DFT results

formula  system  theory  remark  result
polar o-ZrO2 with 12.5% of the cations replaced by Y and 3.12% of the O sites left vacant as compensation  ε_xx = ε_yy = +2% referred to the polar phase's (001) plane, this phase's own lowest-energy orientation, one SQS realization, Zr28Y4O62  DFT-PBEsol  not checked against measurements  computed bandgap (counting any defect levels) 3.48 eV
parallel bilayer of CdI2-type ZnCl2 on GaS in AbbA CaB stacking  stacking notation starts at the bottom, capitals mark anions, common in-plane lattice imposed on the layers  HSE06 on r2SCAN+rVV10 geometries  not checked against measurements  computed bandgap 3.26 eV
zinc blende GaN doped with 25% Cr on the cation sites  stress-free, Ga36Cr12N48 SQS supercell, one configuration  DFT-PBEsol  the same calculation in HSE06 missed its lab check  computed bandgap (counting any defect levels) 0.00 eV
bilayer CaI2 at 0° twist with the stacking sequence AbC AbC  registry given bottom first, anions in caps  HSE06 on r2SCAN+rVV10 geometries  not checked against measurements  computed bandgap 4.89 eV
single-layer GaSe-structured AlSe atop a polar single layer of α-In2Se3-structured Ga2Se3  1×1 to 1×1 matching with the polar layer strained, dipole pointing at GaSe-type AlSe on the fourfold side  optB86b-vdW  not checked against measurements  computed bandgap 0.79 eV
polar o-Hf0.5Zr0.5O2 with 3.12% of the cations replaced by Ba and 1.56% of the O sites left vacant as compensation  (111) film, -1% biaxial strain, one Zr16Hf15BaO63 SQS, lowest-barrier unconstrained switching path found, 32 f.u.  HSE06 on r2SCAN+rVV10 geometries  -  computed bandgap (at the transition state) 5.40 eV
w-AlN with 6.25% O on the anion sublattice and 2.08% compensating vacancies on the cation sublattice  (0001) film at -1% biaxial strain, Al47N45O3 cell, lowest unconstrained path found for polarization reversal in 48 formula units  HSE06 on r2SCAN+rVV10 geometries  -  computed bandgap (at the transition state) 4.82 eV
La,Nb-codoped polar orthorhombic HfO2 (Pca2₁) with 6.25% La and 6.25% Nb on the cation sites  ε_xx = ε_yy = 0% referred to the polar phase's (001) plane, this phase's own lowest-energy orientation, one SQS realization, Hf28La2Nb2O64  r2SCAN+rVV10  not checked against measurements  computed bandgap (counting any defect levels) 3.48 eV
ZrO2 (orthorhombic, Pca21, polar) with 3.12% of the anions replaced by N and 3.12% by F  lowest unconstrained ferroelectric switching pathway identified for 32 f.u., Zr32O60N2F2 supercell, zero external stress  HSE06 on r2SCAN+rVV10 geometries  -  computed bandgap (at the transition state) 5.21 eV
parallel AbC BcA-stacked bilayer CaBr2 (CdI2-type)  registry given bottom first, anions in caps  HSE06 on r2SCAN+rVV10 geometries  not checked against measurements  computed bandgap 6.09 eV
t-phase Hf0.5Zr0.5O2 (P42/nmc) with 6.25% Na (cation-site basis) and 4.69% compensating O vacancies (O-site basis)  stress-free, Hf15Zr15Na2O61 SQS supercell, one configuration  DFT-HSE06  not checked against measurements; the tetragonal cell is distorted, and is tetragonal only on average  computed bandgap (counting any defect levels) 5.56 eV
antiparallel bilayer of GaSe-type AlSe on SnS2 in AbC AccA stacking  stacking notation starts at the bottom, capitals mark anions, common in-plane lattice imposed on the layers  HSE06 on r2SCAN+rVV10 geometries  not checked against measurements  computed bandgap 1.40 eV